DFT results

When a (010)-oriented freestanding β-Ga2O3 (C2/m) film 10 cation layers thick (indexed on a 12.2 × 3.0 × 5.8 Å cell, in-plane lattice relaxed, with areas as cut, bare) is calculated with r2SCAN+rVV10 (remark: not checked against measurements), the mean QTAIM charge of the cations in cation plane 1 from the surface (top and bottom averaged) is 1.89 e, the mean QTAIM charge of the cations in cation plane 2 from the surface (top and bottom averaged) is 1.92 e, the mean QTAIM charge of the cations in cation plane 3 from the surface (top and bottom averaged) is 1.96 e, the mean QTAIM charge of the cations in cation plane 4 from the surface (top and bottom averaged) is 1.96 e and the mean QTAIM charge of the cations in cation plane 5 from the surface (top and bottom averaged) is 1.96 e.

When an In atom (bonded to 7 O; to 6 O without the defect; 3.93 Å from the defect) at an O vacancy (charge +2; the missing O was bonded to 3 In; nearest metals In at 2.3 Å, In at 2.3 Å, In at 2.6 Å, In at 3.0 Å and In at 3.5 Å) in amorphous-phase In2O3 is calculated with HSE06 on r2SCAN geometries (remark: such values missed their lab check, which had only other elements; a learned potential made the glass; includes a lasting rearrangement of the glass), the nuclear quadrupole interaction constant C_Q(¹¹⁵In) is 169 MHz.